We ran DFT (r2SCAN) on cesium plutonium fluoride (Cs3PuF7) (space group #8) and found that its local magnetic moment on Pu is 3.52 μB.
When the Ag-Zn-Ga compound AgZn2Ga3 (space group #70) is calculated with DFT (r2SCAN), the 4d-projected electron count per Ag site in the occupied bands is 9.7, the occupied Ag 4d band centre relative to EF is -5.64 eV, the 3d-projected electron count per Zn site in the occupied bands is 10, the occupied Zn 3d band centre relative to EF is -7.95 eV, the 4s-projected electron count per Ga site in the occupied bands is 1.3 and the occupied Ga 4s band centre relative to EF is -6.39 eV.